Crystal; Symmetry; Method; Remark; Formation enthalpy [eV per atom]; experiment
Hf2TiRu3Fe3Ge3; Imm2; vdW-DF2; -; -0.34; -
SrCaLa2Pt; P4/mmm; SG4; -; -0.36; -
BaRuNiAs2; I-4m2; SevenNet-0 (machine-learned potential); doubtful: it relaxed to a cell whose proportions differ from the given one's by over 8%; -0.69; -
HfIrRhIn; I-4m2; r²SCAN; -; -0.82; -
IrSnTe; P2_1/c; HSE; -; -0.49; -
Sr2IrRhN2; Pmmm; r²SCAN; -; -0.69; -
HfTaAl4; F-43m; r²SCAN; -; -0.38; -
Mn2SiSe4; Cmmm; HSE; -; -0.72; -
KRb3F8; Immm; PET-MAD-S 1.6 (machine-learned potential); -; -1.85; -
LiAgCdSiSe3Te; P1; optB88-vdW; -; -0.52; -
SrSF; C2/m; PET-MAD-S 1.6 (machine-learned potential); -; -2.96; -
RbSnTe2F; P21/m; PET-MAD-S 1.6 (machine-learned potential); -; -1.30; -
PdPbF6; R-3m; LDA; -; -1.96; -
LiCd2GaS4; I-42m; PET-OMat-S (machine-learned potential); -; -0.84; -
Tl5P3S3; Pmm2; r²SCAN; -; 0.01; -
Mo4SnPN2; P-6m2; r²SCAN; -; -0.20; -
Nb2Cr3Co; R-3m; MACE-MPA-0 (machine-learned potential); -; -0.08; -
Sr2ZnNAs; P2_1/m; r²SCAN; -; -1.00; -
Cd2Mg3ZnTe6; P1; PBEsol+D3; -; -0.51; -
KAgSO4; I-4; HSE; -; -1.50; -
BaSrMgTeO6; Cm; SevenNet-0 (machine-learned potential); -; -2.32; -
CaTiO3 (calcium titanium trioxide); R-3; LDA; -; -3.48; CaTiO3 (Pnma): formation enthalpy = -1660.6 kJ/mol (298 K)
ordered Cs0.75Rb0.25Au; Pm-3m; LDA; -; -0.09; -
Hf3Zn2In; P4/mmm; HSE; -; -0.16; -
Ta2CN; P3m1; GGA-PBEsol; -; -0.40; -
AuAlS2; P2/c; N12; -; -0.59; -
Ti3GaC; Cmcm; PET-OMAD-S (machine-learned potential); -; -0.74; -
CaAgSb; P6_3mc; SCAN+rVV10; -; -0.78; -
MgCd4Hg3S8; P3m1; LDA; doubtful: it includes the strain energy of another functional's geometry; -0.60; -
Nb2ZnC; P6_3/mmc; MS0; doubtful: it includes the strain energy of another functional's geometry; -0.37; -
Ta2Se5; C2/m; HSE; doubtful: it includes the strain energy of another functional's geometry; -0.50; -
MgZn2Se3; P3m1; GGA-PBEsol; -; -0.83; -